First-principles data

m-HfO2, (Nb_{Hf} + Ca_{Hf}) complex, charge -2, spin 1/2, about C1 symmetry, nucleus: Nb with 7 O at 1.95 to 2.27 Å, part of the defect and with the most spin by r2SCAN on HSE06 geometries → site spin magnetisation (Voronoi-cell integration) 0.730 electrons